Calculations on Y3Ni2Ru (P4/mmm) with r²SCAN yield a d$_{NN}$(Y–Ni) of 2.91 Å and a d$_{NN}$(Y–Ru) of 2.92 Å.